Simulation summary

Experimentally, TiSi2 (Fddd) has a work function of 4 eV (approximate mid-value of reported values). We ran r2SCAN+rVV10 on the C49 titanium disilicide (021) surface in #63 and found that its work function φ is 4.9 eV.
We ran DFT-r2SCAN on the (112) surface of Mo2Si in I4/mcm and found that its work function φ is 4.2 eV.
We ran r2SCAN+D4 on the Zr2CI2 (0001) surface in #166 and found that its work function φ is 3.8 eV.
When the Sc4SbSeI4 (001) surface in #10 is calculated with DFT-r2SCAN, the work function φ is 3.8 eV.